In2SbSe in No. 123
functional: DFT-LDA
near-Fermi-level density of states (DOS, window half-width ≈ 0.2 eV): 0.320 states/eV per atom
avg. Fermi velocity v_F: 9.968 10⁵ m/s